Computed values

formula  space group  case  method  remark  CBM effective mass [m_e]
silver tantalate (AgTaO₃)  C2/m  at a pressure of 3 GPa  PBEsol  -  0.50
Mg₅HgS₄Se₂  P3m1  -1.5% equibiaxial strain in (11-20)  PBEsol  -  0.20
gallium sesquiselenide (Ga₂Se₃)  P6₁  -  PBEsol  -  0.12
beta-oxygen (O)  -  +2% biaxial strain in (0001), no Poisson relaxation  r2SCAN+D3(BJ)  -  2.96
MgTiIrGa intermetallic  F-43m  -  LDA  -  0.88
BaMgAg2V2O8  P-3  -  LAK  -  0.86
Mg₂Zn₃Se₄Te  Imm2  -  PBEsol  -  0.13
potassium gallium arsenide K₂Ga₂As₃  P2₁/c  -  AM05  -  0.16
Sr₄Sb₂Se  I4/mmm  -  r2SCAN  doubtful  0.16
LiLuRhSb  F-43m  -  HISS  -  0.28
Al₄SSe₅  C2/m  -  r2SCAN-L  -  0.22
C₁₆H₃₀Si₂  P-1  at a pressure of 1 GPa  sX-LDA  doubtful  3.60
H5PCl2  Imm2  -  PBEsol+D3  doubtful  0.97
CO2-III  Cmce  -1.2% uniaxial strain along [100]  r2SCAN-L  -  0.74
sodium zinc fluoride Na₂ZnF₄  I4/mmm  -  SG4  -  0.54
Hg3Mg5S7Se  P3m1  +1% biaxial strain in the (0001) plane  r2SCAN  -  0.19
Ti₄Co₃IrBi₄ intermetallic  P-43m  -  LDA+U  -  1.13
K4Cu2AsSb  Amm2  -1% uniaxial strain along [100]  HSE06  -  0.29
calcium squarate (CaC₄O₄)  I4₁/amd  -  LAK  -  2.01
tungsten(IV) selenide (WSe₂)  P-6m2  -  LDA  -  0.54
Sc6WO12  R-3  -1.2% biaxial strain in the (0001) plane  r2SCAN  doubtful  4.19
lead molybdenum oxide Pb₃MoO₆  C2/m  -1% equibiaxial strain in (001)  PBEsol  -  0.60
zirconium orthogermanate (ZrGeO₄)  P4/nbm  +2% equibiaxial strain in (001)  r2SCAN  -  1.63
AgGaSO  Pc  P1 site ordering, fraction of unlike pairs = 50%  r2SCAN+D4  -  0.19